According to HSE06 hybrid DFT, V-phase AlSc₂Si₂(100) (thickness t = 13.1 Å) has a calculated band gap of 0.0 eV.

According to HSE06 hybrid DFT, Ag₄Au₄Pd(001) in I4/mmm (thickness t = 4.0 Å) has a calculated band gap of 0.0 eV.

According to HSE06 hybrid DFT, Ge₃Cl₈ in P2₁/c has a calculated band gap of 2.7 eV.

According to DFT (PBEsol), LaBaAs in Fmmm (remark: doubtful: it relaxed to a cell whose proportions differ from the given one's by over 8%) has a calculated band gap of 0.0 eV.

At the r2SCAN+SOC level, Pd₃IrAs₈(0001) in R3̄ (thickness t = 3.5 Å) shows a calculated band gap of 0.0 eV.

According to r2SCAN meta-GGA, AlCo₂Si(110) in Fm3̄m (thickness t = 3.9 Å) has a calculated band gap of 0.0 eV.

At the HISS level, Mn₂La₃N₅(100) in Immm (thickness t = 7.2 Å) (remark: not the ground state) shows a calculated band gap of 0.0 eV.

At the DFT (PBEsol) level, Pb₂HgSr₄(101̄1) in R3̄m (thickness t = 9.6 Å) shows a calculated band gap of 0.0 eV.

At the HSE12 level, a (110) film of Cs2In2As2S (about 12 Å thick (on the ordered crystal's own axes), with Tl for the outermost Cs) shows a calculated band gap of 2.2 eV.

According to r2SCAN+D4, CdSrBaAs₂(010) in Cmc2₁ (thickness t = 8.7 Å) has a calculated band gap of 1.0 eV.

At the DFT (PBEsol) level, Pb₃SnCa₂Eu in C2/c shows a calculated band gap of 0.0 eV.

According to HSE06+D3, a 2D slab of Pd₂S₃ in Pmmn (1-layer-thick film) has a calculated band gap of 1.5 eV.

According to DFT (PBEsol), the (100) surface of TiGeO4 in I-4m2 (3.7 Å film) has a calculated band gap of 3.5 eV.

According to HISS+SOC, HfLa₂CaO₆(010) in P2₁/c (thickness t = 9.0 Å) has a calculated band gap of 5.0 eV.

According to HSE06 hybrid DFT, the (110) surface of Pt2Au in I4/mmm (4.0 Å film) has a calculated band gap of 0.0 eV.

At the HSE06 hybrid DFT level, Nb2TiC3 in C2/m shows a calculated band gap of 0.0 eV.

At the BEEF-vdW level, AlCe(110) in Cmcm (thickness t = 8.6 Å) shows a calculated band gap of 0.0 eV.

At the HSE06+D3 level, a sheet of BiSbS3 in C2/m (1 layer) shows a calculated band gap of 2.1 eV.

According to HSE06 hybrid DFT, a (11-20) film of BaAuSn (about 12 Å thick, with Pb for the outermost Sn) has a calculated band gap of 0.0 eV.

According to HSE06 hybrid DFT, the (010) surface of In4GaAs4Sb in Imm2 (8.6 Å film) has a calculated band gap of 1.2 eV.

According to DFT (PBEsol), a (110) thin film of InZnPtZr (slab thickness of about 9 Å) has a calculated band gap of 0.0 eV.

According to HSE06 hybrid DFT, Ta₄CN(010) in C2/m (thickness t = 4.6 Å) has a calculated band gap of 0.0 eV.

At the HSE06 hybrid DFT level, SnInCuTe₂Se₂ in P1 shows a calculated band gap of 1.1 eV.

At the HSE06 hybrid DFT level, Zn₂BeMgTe₄ in Pm shows a calculated band gap of 2.7 eV.

According to PBEsol+DMFT, the (101) surface of CaLaCo4P4 in P4/mmm (3.5 Å film) has a calculated band gap of 0.0 eV.

According to HSE06 hybrid DFT, NiCoFe₃Mn(110) in P4mm (thickness t = 6.9 Å) has a calculated band gap of 0.0 eV.

According to HISS+SOC, Hf2Ni2Zn3 in C2/m has a calculated band gap of 0.0 eV.

According to r2SCAN meta-GGA, the (100) surface of TiCu2 in Cmcm (11.8 Å film) has a calculated band gap of 0.0 eV.

According to r2SCAN meta-GGA, a (100) thin film of PdK₂S₂ (~9 Å thick, outermost K replaced by Rb) has a calculated band gap of 0.0 eV.

At the HSE12s level, a (010) film of Ni5Si (about 11 Å thick) shows a calculated band gap of 0.0 eV.

At the rev-vdW-DF2 level, the (110) surface of HfPdAgAl in F-43m (13.6 Å film) shows a calculated band gap of 0.0 eV.

In the lab, PdS (P42/m) shows a band gap of 1.6 eV (approximate, n-type). At the TASK level, the (101) surface of PdS in P42/mmc (15.1 Å film) shows a calculated band gap of 0.2 eV.